DFT results

compound  symmetry  theory  remark  net magnetic moment [μB/atom]
Cd4ZnS5  P3m1  r2SCAN+rVV10  -  0.0
RbSc15O4  P-3m1  DFT (r2SCAN)  the magnetic order is undecided  0.4
Sr3Sc4Zn10  P-6m2  r2SCAN+rVV10  the magnetic order is undecided  0.0
CaLu2ZrTe6  C2/m  r2SCAN+rVV10  -  0.0
CuAlF6  R-3  r2SCAN+rVV10  -  0.2
MnHfN  P21/m  DFT (r2SCAN)  -  0.0
WMoCo2B2  Pmn2_1  DFT (r2SCAN)  -  0.0
RbScHf2Se6  P-31m  r2SCAN+rVV10  -  0.0